Calculated properties

## (101) surface of α-cristobalite SiO$_{2}$ with 4.9 Q³ silanols per nm², reaction O-In(NMe2)2* + H2O → O-In(NMe2)(OH)* + HNMe2 (co-reactant's ligand exchange; following O-H* + In(NMe2)3 → O-In(NMe2)2* + HNMe2; the grafted In is bonded to one O and one OH of the surface), slab area 1.63 nm² per cell
r2SCAN+rVV10 results
remark: the starting surface has a lower form
highest occupied level of the slab relative to the vacuum level after the reaction and removal of any gaseous product: -6.23 eV
lowest unoccupied energy level of the product slab with respect to vacuum, without any gaseous by-product: -2.24 eV
change in outward dipole moment per cell from the pre-reaction to the post-reaction surface (any gaseous product removed): -0.19 e Å

## hydroxylated m-HfO$_{2}$($\bar{1}$11) (2.3 terminal OH nm⁻², 2.3 bridging OH nm⁻²), reaction O-H* + O-SiCl3* → (O)2SiCl2* + HCl (later ligand exchange; following O-H* + SiCl4 → O-SiCl3* + HCl; the grafted Si is bonded to two O of the surface), slab area 1.31 nm² per cell
r2SCAN+rVV10 results
remark: other bonds change too
highest occupied level of the slab relative to the vacuum level after the reaction and removal of any gaseous product: -6.91 eV
lowest unoccupied energy level of the product slab with respect to vacuum, without any gaseous by-product: -2.15 eV
change in outward dipole moment per cell from the pre-reaction to the post-reaction surface (any gaseous product removed): 0.57 e Å

## Si(110), with one F on each top Si atom, etch step (*Si)SiF3 + F2(g) → *SiF + SiF4(g) (F2 breaking the last Si-Si back bond; once the site has reacted with 2 F2), 1.25 nm² cell
r2SCAN+rVV10 results
remark: its k-points omit Γ, so the gap may be too wide; may include the relief of strain in an etched pit
highest occupied energy level of the slab relative to vacuum after the reaction step and removal of any gaseous product: -7.06 eV
vacuum-aligned lowest unoccupied level of the product slab, free of gaseous products: -5.06 eV

## F-terminated Ge(100)-(2×1) (one F per dimer atom), etch step (*Ge)GeF3 + HCl(g) → *GeH + GeClF3(g) (HCl breaking the last Ge-Ge back bond; once the site has reacted with 2 F2), supercell cross-section 1.28 nm²
r2SCAN+rVV10 results
remark: its k-points omit Γ, so the gap may be too wide
position of the slab's highest filled level prior to reaction, with the vacuum level set to zero: -7.50 eV
energy of the lowest unoccupied state of the initial slab, referenced to vacuum: -6.06 eV